monoclinic F6LaMn in C2/c, No. 15 was studied in HSE06 hybrid DFT, where its formation energy equals -3.52 eV atom⁻¹.
triclinic BiCsSe3 in P-1, No. 2 (spin polarisation off) was studied in r2SCAN meta-GGA, where its V/N equals 36.5 Å^3/atom.
Within r2SCAN meta-GGA, hexagonal As4Ba3GaNa3 in P6_3mc, No. 186 is found to have a formation energy of -0.99 eV atom⁻¹.
Within r2SCAN meta-GGA, Ag3Sn6As in P-3m1 is found to have a computed electronic band gap of 0.00 eV.
Within r2SCAN meta-GGA, orthorhombic Au2O6RuSc in Cmmm, No. 65 is found to have a ρ_calc of 6.86 g cm⁻³, a decomposition energy ΔEd (compound minus competing phases) of 166 meV per atom, an atomization energy per atom of 4.65 eV atom⁻¹ and a DOS(EF) of 0.34 per eV per atom.
Within r2SCAN meta-GGA, tetragonal KMnTe2 in I-4m2, No. 119 is found to have a computed electronic band gap of 0.00 eV.
LiBaP in P63/mmc was studied in HSEsol, where its computed electronic band gap equals 1.55 eV.
Within r2SCAN meta-GGA, orthorhombic AlIrSi in Pnma, No. 62 is found to have a net magnetization of 0.00 Bohr magnetons per atom.